Simulation summary

RhLu (No. 221), r2SCAN-optimized geometry by HSE06 + Boltzmann transport with a constant mean free path (remark: the same calculation in r2SCAN missed its lab check; the mean Hall coefficient's sign depends on the scattering that is assumed) -> apparent charge-carrier density from the modulus of the mean Hall constant at 295 K 12.0 ×10²² cm⁻³, Hall mobility at 295 K divided by the mean free path in nm 0.320 cm²/(V s)